Calculated properties

dissociation step *CHOH → *CH + *OH on the (0001) facet of Ru
functional: harmonic transition-state theory on rev-vdW-DF2
remark: this method missed its lab check on barriers
log10 of the forward rate constant in s⁻¹ (200 °C): 10.1
log10 of the forward rate constant in s⁻¹ (300 °C): 10.7
log10 of the forward rate constant in s⁻¹ (400 °C): 11.1
log10 of the backward rate constant in s⁻¹ (300 °C, per site at unit coverages): -1.0

Ca and V co-doped wurtzite AlN (16.7% and 8.33% of cation sites, respectively), unstressed, disorder represented by a single Al36Ca8V4N48 quasirandom cell
functional: r2SCAN+rVV10
mean Born effective charge of Al (perpendicular to c): 2.66 e
mean Born effective charge of Al (along c): 2.76 e
mean Born effective charge of Ca (perpendicular to c): 2.19 e
mean Born effective charge of Ca (along c): 2.22 e
mean Born effective charge of V (perpendicular to c): 3.15 e
mean Born effective charge of V (along c): 3.47 e

amorphous Ga-Zn oxide (Ga:Zn = 5:1), Ga atom (neighbours O at 1.90, 1.92, 1.93, 1.95 and 2.00 Å; nearest metal Ga at 2.89 Å; 2.28 Å from the defect) at an O vacancy (charge +2; the missing O was bonded to 1 Ga and 2 Zn; nearest metals Ga at 2.3 Å, Zn at 2.9 Å, Ga at 2.9 Å, Zn at 2.9 Å and Ga at 3.3 Å)
functional: r2SCAN
remark: such values missed their lab check; a learned potential made the glass
quadrupole coupling C_Q of ⁷¹Ga: 24.4 MHz
field-gradient asymmetry η: 0.42

t-phase ZrO2 (P42/nmc) doped with 6.25% Al (cation-site basis) and 3.12% F (anion-site basis), unstressed, disorder represented by a single Zr30Al2O62F2 quasirandom cell
functional: r2SCAN+rVV10
volume per cation site: 33.46 Å³

Cu substituting for Al at the coincidence interface of NiAl(110) with O-terminated α-quartz SiO2(0001), most stable site, one solute atom per 1.74 nm², matched at 15:8 surface cells, rotated by 30°, SiO2 strained by 2.9% and 0.8%
functional: r2SCAN
remark: an idealized interface, with no sites tried inside the SiO2; the partner has distorted
shortest Cu-Ni distance from the solute: 2.43 Å
shortest Cu-Al distance from the solute: 2.62 Å
shortest Cu-O distance from the solute: 3.13 Å
Bader charge of the Cu solute: -0.25 e
Voronoi volume of the Cu solute: 13.9 Å³

an isolated pair of neutral Rh and I atoms, lowest electronic state found, head-on collision, by centre-of-mass energy
functional: scalar-relativistic CCSD(T)
remark: not checked against measurements
distance of closest approach (at 1 eV): 1.933 Å
distance of closest approach (at 3 eV): 1.854 Å
distance of closest approach (at 10 eV): 1.691 Å
distance of closest approach (at 30 eV): 1.485 Å
distance of closest approach (at 100 eV): 1.225 Å

gaseous Ta(CH2SiMe3)Cl4
functional: PBE0-D3(BJ)
Ta-C distance (centre to ligand): 2.088 Å
shortest Ta-Cl distance (centre to ligand): 2.277 Å
longest Ta-Cl distance (centre to ligand): 2.317 Å
intrinsic atomic orbital charge on the central Ta: 1.35 e
Bader charge on the central Ta: 2.54 e

hydroxylated α-cristobalite SiO2(101) (4.9 OH/nm², single silanols), etch step (*O)3SiBr + HF(g) → (*O)3SiF + HBr(g) (HF replacing Br), 1.63 nm² surface cell
functional: HSE06-D3(BJ)//r2SCAN+rVV10 with a ωB97M-V cluster correction
remark: not checked against measurements
adsorption energy before reaction (negative if bound): -0.52 eV
reaction energy (from the separated reactants to the separated products): -0.52 eV
reaction energy (from the separated reactants to the adsorbed products, before desorption): -0.82 eV
desorption energy of the gaseous product: 0.31 eV